DFT results

Q: What does optB88-vdW give for YSc2InN4 (R-3m)?
A: The electron band mass is 0.40 m0.

Q: What does revTPSS give for Rb3NbO8 (I-42m)?
A: The average volume per atom is 17.4 Å³/atom.

Q: What does GLLB-SC give for InGa4YN6 (P3m1) ((0001) biaxial strain, ε = -0.5%)?
A: The electron band mass is 0.18 m0.

Q: What does PET-OMAD-S (machine-learned potential) give for Sc3Y2GaN6 (R3)?
A: The formation energy from the elements is -1.56 eV/atom.

Q: What does DFT-PBEsol give for Sn2CO6 (C222)?
A: The formation energy from the elements is -1.13 eV/atom.

Q: What does PET-MAD-S 1.6+D3(BJ) (machine-learned potential) give for Al4Se3S (P3m1) ((0001) biaxial strain, ε = +1.6%)?
A: The average volume per atom is 24.6 Å³/atom.

Task: estimate the DFT-PBE result for rhombohedral Al4C3 (R-3m) ((0001) biaxial strain, ε = +1.6%).
Answer: direction-averaged hole mass mh (harmonic mean) 0.699 m0, strain energy 7.436 meV per atom and average in-plane stress (σxx + σyy)/2 (tensile > 0) 6.216 GPa

Q: What does hybrid DFT (HSE06) give for ScCu2GaO4 (P-3m1) (uniaxial [0001] strain of +1.6%, laterally clamped)?
A: The calculated bandgap energy is 2.43 eV.

Q: What does SCAN give for Hf2ZrSe4Te2 (C2/m) ((100) biaxial strain, ε = +3.6%)?
A: The calculated bandgap energy is 0.15 eV.

Task: estimate the PET-MAD-S 1.6 (machine-learned potential) result for Pd4InGe (P-6m2).
Answer: elastic constant C11 180.0 GPa, elastic constant C12 184.8 GPa, elastic constant C13 94.01 GPa, elastic constant C33 214.6 GPa and elastic constant C44 21.54 GPa

Task: estimate the DFT-PBEsol result for Cd2Mg2S3Se (Cm).
Answer: average volume per atom 24.5 Å³/atom

Q: What does PBE+U give for TlMn4SbO9 (C2/m)?
A: The average volume per atom is 14.0 Å³/atom.

Task: estimate the GFN1-xTB (tight binding) result for W3MoS8 (P-6m2) ([1-100]–[0001] shear strain: +1.5%).
Answer: electron band mass 0.89 m0

Task: estimate the rigid-ion Morse (force field) result for Mg3MnZn2O6 (P3m1) (ordered P3m1 structure with 0% unlike-atom pairs).
Answer: average volume per atom 12.2 Å³/atom

Q: What does MACE-MPA-0 (machine-learned potential) give for MoCrN (P4/nmm)?
A: The G_Hill is 89.70 GPa, the Young's modulus (Voigt–Reuss–Hill average) is 242.3 GPa, the elastic constant C11 is 419.5 GPa, the elastic constant C12 is 279.3 GPa, the elastic constant C13 is 170.0 GPa and the elastic constant C33 is 384.4 GPa.

Q: What does r2SCAN+D3(BJ) give for Nb3ReS4Se4 (P3m1) ((0001) biaxial strain, ε = -1%)?
A: The unit cell dimension a is 3.340 Å, the c-axis length is 24.76 Å, the density is 6.308 g/cm^3, the mean nearest-neighbour (NN) spacing is 2.481 Å, the distance from selenium to the closest atom in its first coordination shell is 2.514 Å and the maximum distance from Se to its first-shell neighbors is 2.590 Å.

Task: estimate the PET-OMAD-S (machine-learned potential) result for GeMgSeTe (P4/mmm).
Answer: lowest zone-center optical phonon frequency (negative if imaginary) -105.7 cm-1

Task: estimate the LAK result for Al2SbAs (P-4m2).
Answer: calculated bandgap energy 1.32 eV

Q: What does r2SCAN+SOC give for hexagonal Pt2Si ((0001) biaxial strain, ε = -3%)?
A: The density of electronic states g(E) within roughly 0.2 eV on either side of the Fermi level is 0.197 states/eV per atom, the strain energy is 19.66 meV per atom and the average in-plane stress (σxx + σyy)/2 (tensile > 0) is -7.457 GPa.

Q: What does DFT-PBEsol give for CoPt3Ni2Si3 (I-4m2)?
A: The average volume per atom is 14.2 Å³/atom.

Q: What does DFT (LDA) give for a sheet of CrSbS3 (+2.4% biaxial strain in its plane)?
A: The magnetic moment is 0.58 Bohr magnetons per atom.

Task: estimate the PET-MAD-S 1.6+D3(BJ) (machine-learned potential) result for MgSnO2 (P4mm) (remark: doubtful: it relaxed to a cell whose proportions differ from the given one's by over 8%).
Answer: average volume per atom 17.9 Å³/atom

Task: estimate the DFT-PBEsol result for AgAlS2 (P3m1) (+2% uniaxial strain along [1-100]) (remark: doubtful).
Answer: direction-averaged hole mass mh (harmonic mean) 0.688 m0

Task: estimate the DFT-PBE result for HfZrNb2O8 (C222).
Answer: average volume per atom 13.9 Å³/atom